DFT results

Ti3MoAl2 in P-3m1, neutral Ti-on-Mo antisite (Ti_Mo), cell size N_atoms = 54
functional: r²SCAN+SOC
density of states within about 0.4 eV of the Fermi level: 0.584 states/eV per atom

purple gold (AuAl2), substitutional Rh on the Al site (Rh_Al), site fraction 1/32
functional: r²SCAN+SOC
remark: doubtful
density of states within about 0.4 eV of the Fermi level: 0.316 states/eV per atom